Simulation summary

DFT-r2SCAN run on V4WO13 (Pm) finished: formation energy per atom = -2.41 eV atom⁻¹
DFT-r2SCAN run on Nb2SrO6 (C2/m, no. 12) finished: formation energy per atom = -3.11 eV atom⁻¹
DFT-r2SCAN run on Pt2B (P4/mmm, no. 123), no spin finished: formation energy per atom = 0.10 eV atom⁻¹
r2SCAN+D4 run on NO2Br (Pmmn, no. 59) finished: formation energy per atom = -0.08 eV atom⁻¹
DFT-r2SCAN run on CaMgSi (Pnma) finished: formation energy per atom = -0.50 eV atom⁻¹
DFT-r2SCAN run on Mg6Ca2SrN6 (P-3m1, no. 164) finished: formation energy per atom = -0.94 eV atom⁻¹
r2SCAN+rVV10 run on K4H (P-3m1, no. 164) finished: formation energy per atom = -0.05 eV atom⁻¹
r2SCAN+rVV10 run on KH4ClF4 (I41/a, no. 88) finished: formation energy per atom = -1.81 eV atom⁻¹